Calculated properties

Crystal  System  Functional  Remark  Length of the new Si-O bond in the product [Å]  Length of the new O-H bond in the product [Å]
amorphous SiO2 with a surface OH density of 4.1 nm⁻²  etch step (*O)2Si(OH)2 + H2O(g) → (*O)Si(OH)3 + *OH (H2O breaking the Si-O back bond; once the site has reacted with 1 H2O), initial d(Si-O) = 1.62, 1.63, 1.63, 1.64 Å at the reacting Si, 1.63 Å bond broken, cell area 1.45 nm²  r2SCAN+rVV10  one patch of a glass that a learned potential made; one site of one small amorphous model; the surface is metastable, as it has a lower form  1.65  0.98